We ran SevenNet-0 (machine-learned potential) on GaB2P3 (P3m1) (remark: without LO-TO splitting) and found that its top optical phonon is 634 cm-1.
We ran HSE06+D3(BJ) on PdGeSe4 (P2/m) (remark: without LO-TO splitting) and found that its top optical phonon is 280 cm-1.
We ran r2SCAN meta-GGA on ZrAu4 (I4/m) (on the lattice of TiAu4) (remark: without LO-TO splitting) and found that its top optical phonon is 194 cm-1.
When SrHfO3 (Cmcm) (-2% (001) biaxial strain) is calculated with DFT (PBEsol) (remark: without LO-TO splitting), the top optical phonon is 830 cm-1.
When Ga2B6N5P3 (P3m1) is calculated with PET-OMat-S (machine-learned potential) (remark: without LO-TO splitting), the top optical phonon is 1044 cm-1.
When Ca2BiSb2 (Immm) (-2.4% (100) biaxial strain) is calculated with PET-MAD-S 1.6 (machine-learned potential) (remark: without LO-TO splitting), the top optical phonon is 187 cm-1.
We ran HSE06 hybrid DFT on Ag3InSnBi (R3) (remark: without LO-TO splitting) and found that its top optical phonon is 186 cm-1.
When Ag2HgGeSe2Te2 (Fmm2) (uniaxial [100] strain of +1.5%) is calculated with DFT (PBEsol) (remark: without LO-TO splitting), the top optical phonon is 234 cm-1.
When Hf2TiTe6 (C2/m) is calculated with r2SCAN+rVV10 (remark: without LO-TO splitting), the top optical phonon is 237 cm-1.
We ran DFT (PBEsol) on TiMnNiAl (F-43m) (remark: without LO-TO splitting) and found that its top optical phonon is 345 cm-1.
We ran HSE06+D3 on HOF (P2_12_12_1) (at 2 GPa) (remark: without LO-TO splitting) and found that its top optical phonon is 3443 cm-1.
When VTiCN (R3m) is calculated with r2SCAN meta-GGA (remark: without LO-TO splitting), the top optical phonon is 717 cm-1.